First-principles data

r2SCAN ΔSCF gives an In atom (with a share of the trapped electrons; neighbours O at 2.17, 2.19, 2.23, 2.38 and 2.50 Å; nearest metal In at 2.86 Å; 1.93 Å from the defect) at an O vacancy holding one H (charge -1; as H on metal; the missing O was bonded to 2 In and 1 Zn; nearest metals In at 1.8 Å, In at 1.9 Å, Zn at 2.2 Å, Ga at 3.3 Å and Zn at 3.5 Å) in amorphous InGaZnO4 (cooled at 3 K/ps) (remark: not checked against measurements; a learned potential made the glass; it may ionize in a larger cell; metals trap two of the electrons, and in HSE06 such forms are almost never as stable as charge +1; without the cell's charged background, about 0.2 eV higher per unit of positive charge) a ΔE_B(In 3d) with respect to the pristine-film In average of -0.55 eV. LAK + defect scattering theory gives an oxygen–vacancy defect pair (Oᵢ–V_Al) in Al3 Ni1 in Pnma (Al vacancy at Wyckoff 4c) (remark: not checked against measurements) an isotropic average of the dilute-limit defect resistivity per at.% of 48.2 μΩ cm per at.%. r2SCAN meta-GGA predicts that an iodine interstitial defect (Iᵢ) in RhSi (rhodium silicide) in Pnma (I on the Si site with the host atom pushed off it, p(I2) = 1 bar, assuming no compound formation) (remark: not checked against measurements; the lowest interstitial has a host atom off its site, which may take a high barrier to reach; the small cell strains the interstitial, raising its energy) has a common logarithm of the equilibrium I-to-host atom ratio in solid solution at 100 °C of -86.0, a common logarithm of the equilibrium I-to-host atom ratio in solid solution at 400 °C of -49.8 and a common logarithm of the equilibrium I-to-host atom ratio in solid solution at 800 °C of -33.0. r2SCAN meta-GGA gives a germanium–vacancy defect pair (Ge_Ga–V_Ga) in wurtzite gallium nitride (total spin moment of 2 μB in the 0 charge state and 1 μB in the -1 charge state) (remark: such values missed their lab check) an emission bandwidth at 0 K for electron capture by a center of charge 0 of 0.32 eV and a PL band width W(0 K) for hole capture by the -1 state of 0.33 eV. HSE06 hybrid DFT gives B on C's site next to Mg on Si's site in 4H-SiC in P63mc (in its lowest form at each charge) (remark: not checked against measurements) a formation energy relative to the unstrained crystal at -1.5% hydrostatic volume strain, charge -2, Fermi energy at the valence band edge of 274 meV, a formation energy relative to the unstrained crystal at +1.5% hydrostatic volume strain, charge -2, Fermi energy at the valence band edge of -271 meV, a formation energy at -2% (001) biaxial strain relative to the unstrained crystal, charge state -2, Fermi level at the valence band maximum of 690 meV, a formation energy at +2% (001) biaxial strain relative to the unstrained crystal, charge state -2, Fermi level at the valence band maximum of -1035 meV, an E_form(ε = -1%) − E_form(ε = 0), uniaxial σ ∥ [100], q = -2, E_F = E_V, lowest-energy orientation of 31 meV and an E_form(ε = +1%) − E_form(ε = 0), uniaxial σ ∥ [100], q = -2, E_F = E_V, lowest-energy orientation of -243 meV. DD-PBE0 on HSE06 geometries predicts that a titanium–yttrium defect pair (Ti_Hf–Y_Hf) in HfZrO₄ (HZO) in Pc (polar orthorhombic phase, Hf and Zr in alternate (001) planes, charge 0, spin 1/2, about C1 symmetry, nucleus: Zr with 7 O at 2.03 to 2.25 Å, 3.18 Å from the atom with the most spin) (remark: hardly checked against measurements for such a metal; a lower, rearranged state exists; the isotropic part lacks core polarization) has an anisotropic component (A∥ − A_iso)/2 of the ⁹¹Zr hyperfine tensor of -0.33 MHz. r2SCAN+rVV10 predicts that the etch step (*Si)2(*SiH)SiCl + Cl2(g) → (*Si)(*SiH)SiCl2 + *SiCl (Cl2 breaking the Si-Si back bond) on (2×1)-reconstructed Si(100) carrying one H on every dimer atom (1.18 nm² supercell) has a zero-point vibrational energy correction to the reaction energy, separated reactants to product of 0.03 eV. HSE06 + one-dimensional multiphonon theory predicts that a gold-on-gallium substitution (Au_Ga) in β-gallium oxide in C2/m (Ga site type: 6 × O at mean 2.00 Å, spin polarization 0 μB at q = 0 and 1 μB at q = -1) (remark: the host also self-traps holes; other routes probably dominate; such values missed their lab check badly, and real capture can be far faster) has a hole capture cross-section σ_p at 300 K via direct multiphonon emission, defect charge q = -1 before capture of 5.6e-22 cm², a hole capture cross-section σ_p at 150 K via direct multiphonon emission, defect charge q = -1 before capture of 6.5e-23 cm², a hole capture cross-section σ_p at 450 K via direct multiphonon emission, defect charge q = -1 before capture of 6.9e-21 cm², a hole trapping coefficient at 300 K via direct multiphonon emission, trap charge state -1 prior to capture of 3.4e-15 cm³/s and an activation energy of the hole capture cross section near 300 K for charge state -1 of 0.14 eV.